DFT results

| Compound | Space group | Case | Theory | Remark | Formation energy per kink [meV] | Average thermal kink spacing estimated at 25 °C for non-interacting kinks [nm] | Average thermal kink spacing estimated at 200 °C for non-interacting kinks [nm] | Average thermal kink spacing estimated at 400 °C for non-interacting kinks [nm] |
|---|---|---|---|---|---|---|---|---|
| molybdenum | Im3̄m | step kink (step edge ∥ [11̄1]) on the (110) surface, unreconstructed vicinal surfaces (17 14 5̄) (kink separation 11.7 Å, terrace width 9.1 Å) and (15 10 3̄) (kink separation 9.9 Å, terrace width 8.7 Å), mean of the step's two kinds of kink | r²SCAN+rVV10 on rescaled PBEsol geometries | this method missed its lab check | 326 | 43000 | 400 | 37 |